DFT results

* MoS$_4$Sn (space group P-6m2): r2SCAN+D3(BJ) a 3.375 Å, c-axis lattice parameter 12.19 Å
* wurtzite BP (space group P63mc): DFT-PBEsol a 3.180 Å, c-axis lattice parameter 5.275 Å, mass density 3.004 g/cm^3, mean nearest-neighbor separation 1.952 Å, shortest nearest-neighbor distance 1.952 Å [measured: BP (sphalerite, F-43m): density 2.9 g/cm³ (low-temperature form)]
* AlNZr$_2$ MAX phase, Hf-for-Zr substitution (Hf$_\text{Zr}$), with 25% hafnium: DFT-PBEsol a 3.207 Å, c-axis lattice parameter 14.30 Å, average distance from the dopant site to its 3 nearest neighbors 2.209 Å, lattice volume change on a per-atom basis -1.136 %
* Ca$_2$N$_2$Zn (space group I4/mmm): DFT-PBE a 3.595 Å, c-axis lattice parameter 12.59 Å, mass density 3.543 g/cm^3, mean nearest-neighbor separation 2.062 Å, mean bond length at the Ca site for 5-fold coordination 2.521 Å [measured: a = 3.583, c = 12.658 Å]
* Na3ScCl6 (space group P21/c), Ti substituting for Sc, 1 in 4: DFT-PBE a 6.775 Å, unit-cell parameter b 7.191 Å, c-axis lattice parameter 12.10 Å, average distance from the dopant site to its 6 nearest neighbors 2.449 Å, lattice volume change on a per-atom basis -0.641 %
* TiTaNb4N6 (space group P3m1), C substituting for N (site 1 of 6), 5.56% C: DFT-r2SCAN a 2.950 Å, c-axis lattice parameter 17.07 Å, average distance from the dopant site to its 6 nearest neighbors 2.196 Å, lattice volume change on a per-atom basis 0.396 %
* O$_3$Y$_2$ (space group R-3c), Hg-for-Y substitution (Hg$_\text{Y}$), substituted fraction x = 1/12: DFT-PBE a 5.813 Å, c-axis lattice parameter 15.24 Å, average distance from the dopant site to its 6 nearest neighbors 2.409 Å, lattice volume change on a per-atom basis 0.656 %
* AgNi (space group P-6m2): DFT-PBE a 2.733 Å, c-axis lattice parameter 4.450 Å, mass density 9.611 g/cm^3, mean nearest-neighbor separation 2.728 Å, shortest nearest-neighbor distance 2.728 Å